WC run on 2H-SiC in P63mc (remark: doubtful: it includes the strain energy of another functional's geometry) finished: enthalpy of mixing ΔH_mix with respect to pure P63/mmc silicon and P63/mmc carbon = -273.0 meV atom⁻¹